(101)-oriented alpha-cristobalite SiO$_{2}$ with 4.9 Q3 Si-OH surface sites per nm², band of the Si-O stretch of O bonded to Hf and Si (mixed with the umbrella of SiH3 bonded to O; antisymmetric Hf-O stretch of O bonded to Hf and Si; the lower in wavenumber of 2 such; one mode per cell) at the reacting site after the step Hf-O-H* + SiH3(NiPr2) → Hf-O-SiH3* + HNiPr2 (earlier: HfCl4 binds at O-H and loses Cl as HCl, then H2O replaces the grafted group's Cl with OH, releasing HCl (three times)), supercell cross-section 1.6 nm²
functional: rev-vdW-DF2
remark: not checked against measurements; the product may have lower forms
surface-normal component of the infrared intensity per cell: 340 km/mol